First-principles data

TiSiN<sub>2</sub>O in Cm, monoclinic was studied in DFT-PBE, where its E<sub>form</sub> equals -1.71 eV atom⁻¹.
Within PET-MAD-S 1.6 (machine-learned potential), matlockite-type SrFBr is found to have an E<sub>form</sub> of -3.47 eV atom⁻¹.
Within MACE-MPA-0 (machine-learned potential), CoIr<sub>3</sub>Ga<sub>12</sub> in Amm2, orthorhombic is found to have an E<sub>form</sub> of -0.35 eV atom⁻¹.
Within PBE+D3(BJ), indium(II) sulfide in P6<sub>3</sub>/mmc, hexagonal is found to have an E<sub>form</sub> of -0.59 eV atom⁻¹. Measurements on InS (Pnnm) find a formation enthalpy of -138.1 kJ/mol (298.15 K).
La<sub>2</sub>ScAlO<sub>6</sub> in R-3, rhombohedral was studied in DFT-PBE (remark: doubtful: it includes the strain energy of another functional's geometry), where its E<sub>form</sub> equals -3.47 eV atom⁻¹.
Co<sub>4</sub>HfZrSi<sub>4</sub> in P4/mmm, tetragonal was studied in DFT-r2SCAN, where its E<sub>form</sub> equals -0.74 eV atom⁻¹.
Within DFT-PBE, diiron arsenide in P4/nmm, tetragonal (remark: doubtful: it includes the strain energy of another functional's geometry) is found to have an E<sub>form</sub> of -0.03 eV atom⁻¹.
CuPt-ordered Ga<sub>2</sub>AsSb in R3m, rhombohedral was studied in DFT-PBEsol, where its E<sub>form</sub> equals -0.18 eV atom⁻¹.
Within DFT-PBEsol, cubic spinel cadmium indium oxide is found to have an E<sub>form</sub> of -1.53 eV atom⁻¹.
Within WC, Pd<sub>3</sub>AgCu<sub>2</sub>Sn<sub>2</sub> in Pm, monoclinic is found to have an E<sub>form</sub> of -0.25 eV atom⁻¹.
Within DFT-PBE, Al<sub>5</sub>In<sub>3</sub>O<sub>12</sub> in P1, triclinic is found to have an E<sub>form</sub> of -2.38 eV atom⁻¹.
SnGeSe<sub>4</sub> in I-4, tetragonal was studied in PBE+D3(BJ) (remark: doubtful: it includes the strain energy of another functional's geometry), where its E<sub>form</sub> equals -0.25 eV atom⁻¹.
Within rSCAN, PbPTe<sub>3</sub> in R-3, rhombohedral (remark: doubtful: it includes the strain energy of another functional's geometry) is found to have an E<sub>form</sub> of -0.13 eV atom⁻¹.
WMoGe<sub>2</sub>Si<sub>2</sub> in C2/m, monoclinic was studied in DFT-PBE, where its E<sub>form</sub> equals -0.20 eV atom⁻¹.
A sheet of In5GaSe6 was studied in DFT-PBEsol, where its E<sub>form</sub> equals -0.48 eV atom⁻¹.
Hf2TiC2O in I4/mmm was studied in DFT-PBEsol, where its E<sub>form</sub> equals -1.55 eV atom⁻¹.
IrCuAl2 in P4/mmm was studied in DFT-PBE (remark: doubtful: it includes the strain energy of another functional's geometry), where its E<sub>form</sub> equals -0.55 eV atom⁻¹.
potassium metazirconate in Pnma, orthorhombic was studied in DFT-r2SCAN, where its E<sub>form</sub> equals -2.73 eV atom⁻¹.
Within PET-OMat-S (machine-learned potential), 4H-carborundum is found to have an E<sub>form</sub> of -0.26 eV atom⁻¹. As measured, it has a formation enthalpy of -66.6 kJ/mol (4H).
SnPt<sub>3</sub>S<sub>2</sub>Se<sub>6</sub> in P3m1, trigonal was studied in r²SCAN+D3(BJ), where its E<sub>form</sub> equals -0.46 eV atom⁻¹.
A nanosheet of Hf<sub>2</sub>ZrTi<sub>2</sub>S<sub>10</sub> in C2, monoclinic (1 layer) was studied in rev-vdW-DF2 (remark: doubtful: it includes the strain energy of another functional's geometry), where its E<sub>form</sub> equals -1.58 eV atom⁻¹.
CaYAgGe in C2/m, monoclinic was studied in MACE-MPA-0 (machine-learned potential), where its E<sub>form</sub> equals -0.50 eV atom⁻¹.
NbW2S6 in Cm was studied in MACE-MPA-0 (machine-learned potential) (remark: doubtful: it includes the strain energy of another functional's geometry), where its E<sub>form</sub> equals -0.86 eV atom⁻¹.
Zr2AlN3 in I4/mmm was studied in revPBE (remark: doubtful: it includes the strain energy of another functional's geometry), where its E<sub>form</sub> equals -1.43 eV atom⁻¹.
TaNbV2O8 in P-1 was studied in DFT-PBE, where its E<sub>form</sub> equals -2.57 eV atom⁻¹.
Within DFT-PBE, Ru<sub>2</sub>CoCuAl<sub>2</sub> in Cmmm, orthorhombic is found to have an E<sub>form</sub> of -0.28 eV atom⁻¹.
Sn<sub>2</sub>SSe in Amm2, orthorhombic was studied in r²SCAN+rVV10, where its E<sub>form</sub> equals -0.49 eV atom⁻¹.
W2S3Te in Pmn21 was studied in DFT (LDA) (remark: doubtful: it includes the strain energy of another functional's geometry), where its E<sub>form</sub> equals -0.80 eV atom⁻¹.
Within DFT-PBEsol, InGaAu<sub>2</sub>S<sub>6</sub> in P1, triclinic is found to have an E<sub>form</sub> of -0.29 eV atom⁻¹.
Within DFT-r2SCAN, NiCoB<sub>2</sub> in P2<sub>1</sub>/m, monoclinic is found to have an E<sub>form</sub> of -0.28 eV atom⁻¹.
A nanosheet of HfSTe in P3m1, trigonal (1 layer) was studied in PET-MAD-S 1.6 (machine-learned potential) (remark: doubtful: it includes the strain energy of another functional's geometry), where its E<sub>form</sub> equals -1.36 eV atom⁻¹.
A nanosheet of SnPtSe<sub>2</sub>S<sub>2</sub> was studied in MACE-MPA-0 (machine-learned potential), where its E<sub>form</sub> equals -0.37 eV atom⁻¹.